Computed values

Crystal	Symmetry	Case	Theory	Free-carrier plasma energy [eV]
KNb2S4 (potassium niobium sulfide)	Imm2	wavelength: 1240, thickness: 10	r²SCAN, from the optical spectrum	2.19
V4W3Al intermetallic	Im-3m	-	r²SCAN, from the optical spectrum	4.52
Zr3C2S	P63/mmc	-	r²SCAN, from the optical spectrum	3.15
CrB-type ZrAl	Cmcm	-	r²SCAN+rVV10, from the optical spectrum	4.48
α-Ta5Si3	I4/mcm	-	r²SCAN, from the optical spectrum	2.61
cubic perovskite BaNbO3	Pm-3m	-	r²SCAN, from the optical spectrum	4.67
Sm2RhCu intermetallic	P21/m	-	r²SCAN, from the optical spectrum	4.05
Zr3Te2	I4/mmm	-	r²SCAN, from the optical spectrum	3.00